Calculations on wurtzite AlN with Er on 41.7% of the cation sites (stress-free, one quasi-random Al28Er20N48 cell, uniform polarization reversal through the layered hexagonal structure) with DFT (LDA) (remark: not checked against measurements) yield a barrier height for polarization switching of 122.0 meV per formula unit, a ΔE(reversed − initial), same dopant site occupancy of -8.1 meV per formula unit and a P_s along c (ΔP/2) of 101.0 μC/cm2.